DFT results

Task: estimate the DFT (r2SCAN) result for A15 V3Sb (Pm-3n).
Answer: density 7.72 g/cm³, energy above competing phases -64 meV/atom, cohesive energy 4.39 eV/atom and states at Fermi level 0.42 per eV per atom

Q: What does DFT (r2SCAN) give for Y7V8O24 (P1)?
A: The density is 5.37 g/cm³ and the energy above competing phases is 18 meV/atom.

Task: estimate the DFT (r2SCAN) result for InN (P4_2/mnm).
Answer: density 6.56 g/cm³, energy above competing phases 47 meV/atom and cohesive energy 3.65 eV/atom
Measurements on InN (P63mc) find a density of 6.81 g/cm³ (298 K). Measurements on InN (wurtzite, P63mc) find a cohesive energy of 3.98 eV per atom.

Task: estimate the r2SCAN+rVV10 result for Cs2Ba2Te3 (R-3m).
Answer: density 4.65 g/cm³, energy above competing phases 99 meV/atom and cohesive energy 3.58 eV/atom